First-principles data

r²SCAN gives monoclinic BiSb3In4O12 in #6 a ρ_calc of 7.515 g cm⁻³, an average distance from each atom to its closest neighbor of 2.077 Å, a length of lattice vector a of 5.494 Å, a unit-cell parameter b of 8.035 Å, a c of 6.135 Å and an angle between the a and c axes of the conventional cell of 90.88 degrees.
rVV10 gives Pd2Te2IBr3 in Pm a largest normal-mode wavenumber at the simulation cell's Brillouin-zone center of 200.6 cm^-1.
GGA-PBEsol predicts that tetragonal Hg2GeTe4 in #82 has a lowest q = 0 optical phonon frequency ν_opt (minus sign if imaginary) of 33.88 cm^-1.
MVS gives orthorhombic ordered YSBr0.5I0.5 in #25 a theoretical band-gap energy of 3.41 eV.
MACE-MPA-0+D3(BJ) (machine-learned potential) predicts that TiZr2S3Se3 in P3m1 has a lowest q = 0 optical phonon frequency ν_opt (minus sign if imaginary) of 19.04 cm^-1.
r²SCAN predicts that trigonal Tl2AgRhH6 in #164 has a lowest q = 0 optical phonon frequency ν_opt (minus sign if imaginary) of -180.9 cm^-1.
HSE gives tetragonal ZnAl2Se4 in #121 ((110) in-plane biaxial strain of +2%, no out-of-plane cell relaxation) an average distance from each atom to its closest neighbor of 2.433 Å, a shortest Zn–neighbor distance in the first coordination shell of 2.491 Å and a distance from zinc to the furthest atom in its first coordination sphere of 2.494 Å.
DFT-LDA predicts that Cu2CdSiS2Se2 in Fmm2 has an electron band mass of 0.13 m₀.
GLLB-SC predicts that zinc blende CdSe (-3% strain applied along the [111] axis) has a theoretical band-gap energy of 1.27 eV. Experimentally, unstrained CdSe (zincblende, F-43m) has a band gap of 1.67 eV.
r2SCAN0 gives RbCs2K2F5 in C2/m a RbK4F5–RbCs4F5 mixing energy (C2/m endmembers as reference) of 17.48 meV per atom.
SevenNet-0 (machine-learned potential) predicts that rhombohedral ordered Ga0.75Al0.25As0.5Sb0.5 in #160 has an average volume per atom of 26.9 Å3/atom.
r2SCAN0 predicts that 2H delafossite InCuO2 has a theoretical band-gap energy of 2.65 eV.
HSE gives orthorhombic Ta2NbPt3Al6 in #65 a theoretical band-gap energy of 0.00 eV.
RPA@r2SCAN predicts that rhombohedral ZnPbF6 in #148 has an E_form of -2.16 eV atom⁻¹.
GGA-PBEsol gives monoclinic Nb2WTiC4 in #8 (remark: without LO-TO splitting) a highest optical phonon frequency at Γ of 643 cm^-1.
MACE-MPA-0 (machine-learned potential) gives monoclinic IrRh5Si4 in #12 an E_form of -0.78 eV atom⁻¹.
optPBE-vdW gives BaPb2SnTe4 in P2/m an E_form of -0.74 eV atom⁻¹.
MACE-MPA-0 (machine-learned potential) predicts that rhombohedral BaCdS2O8 in #148 has a bulk elastic modulus of 45 GPa.
DFT-LDA gives monoclinic Ag3Mg2BiO6 in #12 an average volume per atom of 13.2 Å3/atom.
HSE predicts that orthorhombic B4P3Sb in #38 (ε = +1.5% along [100], all other strain components zero) has a theoretical direct band gap of 1.269 eV.
r2SCAN+D3(BJ) gives rhombohedral Mg3AlGaSe6 in #160 (-1.5% strain applied along the [1-100] axis) a theoretical direct band gap of 0.169 eV.
MS1 predicts that tetragonal ordered ScTa0.5Nb0.5Ge in #115 has an electronic DOS in a window of about ±0.2 eV centered on the Fermi energy of 0.927 states/eV per atom.
BEEF-vdW gives tetragonal Ti4GaSi in #97 an average volume per atom of 16.1 Å3/atom.
DFT-LDA predicts that monoclinic LaS2 in #12 has an E_form of -1.98 eV atom⁻¹. As measured, LaS2 (phase not stated) has a formation enthalpy of -148.3 kcal/mol (298 K).
GGA-PBEsol gives Hg3ZnSeTe3 in Pmm2 (+1.6% biaxial strain in the (001) plane) an E(ε) − E(0) of 2.099 meV per atom and a mean in-plane stress σ∥ (positive = tensile) of 0.634 GPa.
GGA-PBEsol gives hexagonal HfSe in #194 a theoretical band-gap energy of 0.00 eV.
r²SCAN gives α-Si3N4 in P31c (+4.5% biaxial strain in the (11-20) plane) a length of lattice vector a of 7.967 Å, a c of 5.872 Å, a ρ_calc of 2.996 g cm⁻³, an average distance from each atom to its closest neighbor of 1.752 Å, a shortest N–neighbor distance in the first coordination shell of 1.738 Å and a distance from nitrogen to the furthest atom in its first coordination sphere of 1.804 Å. Experimentally, unstrained Si3N4 (α, P31c) has a = 7.748, c = 5.617 Å (polycrystal, X-ray diffraction) and a density of 3.18 g/cm³ (ceramic, sintered).
r²SCAN predicts that orthorhombic LaLuNiCu in #38 has an E_form of -0.26 eV atom⁻¹.
SCAN gives hexagonal CaY3 in #187 an E_form of 0.05 eV atom⁻¹.
PET-OMAD-S (machine-learned potential) predicts that rhombohedral ordered In0.25Al0.75As0.5Sb0.5 in #160 (biaxial ε∥ = -1.5%, (0001) plane) has an E(ε) − E(0) of 4.474 meV per atom and a mean in-plane stress σ∥ (positive = tensile) of -1.782 GPa.
r²SCAN gives hexagonal Mg3BN3 in #194 (biaxial ε∥ = +0.75%, (0001) plane) a lowest q = 0 optical phonon frequency ν_opt (minus sign if imaginary) of 52.94 cm^-1.
r²SCAN gives Al5GaSn in P4/mmm (on the lattice of Mg5GaSn) an electronic DOS in a window of about ±0.2 eV centered on the Fermi energy of 0.436 states/eV per atom.